compound & space group & system & theory & remark & result \\
\hline
TaCuO$_3$ & C2/m & vanadium on the Ta site (site 1 of 2), 25% V & r²SCAN & - & computed highest occupied to lowest unoccupied eigenvalue gap 0.726 eV \\
CaZn2Sn2 & P4/nmm & neutral Sn-on-Ca antisite, 30-atom cell & vdW-DF2 & - & density of states within about 0.4 eV of the Fermi energy 0.296 states/eV per atom \\
NaSi$_6$ & Cmcm & - & LDA & - & heat of formation 0.00 eV/atom \\
Pd$_8$As$_2$P & C2/m & - & SCAN+rVV10 & doubtful: it includes the strain energy of another functional's geometry & heat of formation -0.44 eV/atom \\
AuCo$_2$Te$_4$ & I4$_1$/amd & neutral interstitial H, 28-atom cell & r²SCAN & - & density of states within about 0.4 eV of the Fermi energy 0.313 states/eV per atom \\
Rh$_5$CrMg$_2$B$_2$ & P4/mbm & C on the B site, 1 in 8 & r²SCAN & not the ground state & density of states within about 0.4 eV of the Fermi energy 0.457 states/eV per atom; near-E$_F$ spin polarization 39.81 %; total magnetization of the cell 10.56 μB; maximum site-projected spin moment 2.854 μB \\
Cu$_2$Ni$_3$Co & P3m1 & (11-20) face, 3.7 Å film & HSE06 & doubtful: it includes the strain energy of another functional's geometry & γ$_{surf}$ 1.59 J/m² \\
Sc$_4$O$_5$ & I4/m & neutral vacant O site (5-fold site), 36-atom cell & r²SCAN & - & mean outward NN displacement Δr around the defect 0.028 Å; largest host-atom relaxation distance 0.074 Å \\
Cs2TaBr6 & Fm-3m & (110) surface, 3.8 Å film & MACE-MPA-0 (machine-learned potential) & - & γ$_{surf}$ 0.11 J/m² \\
Y2RuNi3Ga4 & P-4m2 & neutral Ru-on-Y antisite, 30-atom cell, from the pure elements & optB88-vdW & doubtful: it includes the strain energy of another functional's geometry & E$_{form}$ 3.80 eV \\
Ga$_2$Cs$_2$As$_2$O & C2/m & (110) face, 11.4 Å film & HSE06 & - & γ$_{surf}$ 0.30 J/m² \\
ordered In$_{0.25}$Al$_{0.125}$Ga$_{0.625}$Te$_{0.5}$S$_{0.5}$ & Cm & - & rVV10 & - & formation energy referenced to the P3m1 phases of InGa$_3$Te$_2$S$_2$ and InAl$_3$Te$_2$S$_2$ -13.89 meV atom⁻¹ \\
Rb$_4$OBr$_2$ & I4/mmm & (100) face, 8.1 Å film & SevenNet-0 (machine-learned potential) & - & γ$_{surf}$ 0.15 J/m² \\
ordered Mg$_{0.5}$Cd$_{0.5}$S$_{0.75}$Te$_{0.25}$ & P3m1 & (11-20) face, 4.2 Å film & HSE06 & - & E$_{vac}$ − E$_{VBM}$ 6.58 eV \\
Cu$_5$Ag$_2$ & I4/mmm & - & MACE-MPA-0 (machine-learned potential) & - & softest optical mode frequency at q = 0 (negative if unstable) 62.95 1/cm \\
Cu$_6$Ni$_5$ & C2/m & - & AM05 & doubtful: it includes the strain energy of another functional's geometry & heat of formation 0.02 eV/atom \\
NaScIn2Cl6 & R3 & neutral Sc-on-In antisite (site 1 of 2), 30-atom cell & PBEsol & - & computed largest gap near E$_F$ 2.295 eV; computed highest occupied to lowest unoccupied eigenvalue gap 0.000 eV \\
RaAs$_2$O$_6$ & P-31m & (10-11) face, 13.9 Å film & r2SCAN+rVV10 & doubtful: the cell isn't fully relaxed & E$_{vac}$ − E$_{VBM}$ 6.78 eV \\
Ga2Al2N3As & P1 & neutral Al vacancy (site 2 of 4), 32-atom cell, from the pure elements & PBEsol & - & E$_{form}$ 4.65 eV \\
Cd$_2$BeSeTe$_2$ & Imm2 & (010) face, 4.3 Å film & PBEsol & - & CBM depth below vacuum 3.25 eV \\
ScAg4 & I4/m & Pb substituting for Ag, 4.17% Pb & HISS & - & density of states within about 0.4 eV of the Fermi energy 0.233 states/eV per atom \\
Pd$_6$MnMg & I4mm & (100) face, 7.8 Å film & HSE06 & doubtful: it includes the strain energy of another functional's geometry & γ$_{surf}$ 1.45 J/m² \\
AgY$_2$NaSe$_4$ & P2/m & neutral vacant Ag site, 32-atom cell, from the pure elements & LAK & doubtful: it includes the strain energy of another functional's geometry & E$_{form}$ 1.05 eV \\
NiFeGe & P-62m & - & r²SCAN & - & theoretical density 8.247 g cm⁻³; mean nearest-neighbour distance 2.379 Å; lattice parameter a 6.070 Å; c lattice constant 3.543 Å; mean bond length at the Ni site for 4-fold coordination 2.325 Å \\